Simulation summary

Mo3WS6Te2 (P-6m2, No. 187), iron at the molybdenum position (FeMo) (next to 6 S), 1 of 9 replaced by PBEsol (remark: doubtful: the moment doesn't fit the electron count, so bands are partly filled on this k-mesh) => net spin moment of the cell 2.209 μB, largest spin moment on one atom 2.154 μB
Cu4PtMg (F-43m, No. 216), indium at the magnesium position (InMg), 1 of 4 replaced by rev-vdW-DF2 => density of states within about 0.4 eV of the Fermi level 0.362 states/eV per atom
Fe3Ti2As2 (R3m, No. 160) by PET-OMat-S (machine-learned potential) => elastic constant C44 90.47 GPa, Poisson's ratio (Hill average) 0.281
Mo8Nb (I4/mmm, No. 139), (110) face, d_slab = 20.0 Å by r2SCAN+D3(BJ) => work function 4.59 eV